IrZn<sub>2</sub>Sb [Cm] by r²SCAN+rVV10 -> magnetization M 0.00 Bohr magnetons per atom
AcFeSiH [P4/nmm] by r2SCAN -> magnetization M 0.00 Bohr magnetons per atom
Bi<sub>2</sub>GeTe<sub>4</sub> [R-3m] by r²SCAN+rVV10 -> magnetization M 0.00 Bohr magnetons per atom
CsRbSrSi<sub>4</sub> [R3] by r2SCAN -> magnetization M 0.00 Bohr magnetons per atom